## BH₂* on B-precovered Rh(111), 23.8 B nm⁻², 1.01 nm² cell
rev-vdW-DF2 results
remark: the surface itself rearranges; the layer rearranges into a lower form than its reference; an adsorbed state may be short-lived; the layer has a lower arrangement that the search missed
d_min(B_ads-B_surf): 1.72 Å
d(H_ads–B_surf), shortest: 1.32 Å
longest intra-adsorbate B-H bond length: 1.34 Å

## BH* on B-precovered Mo(110), 23.2 B nm⁻², 1.12 nm² cell
rev-vdW-DF2 results
d_min(B_ads-B_surf): 1.90 Å
d(B_ads–Mo_surf), shortest: 2.70 Å
d(B–H) in the adsorbate: 1.20 Å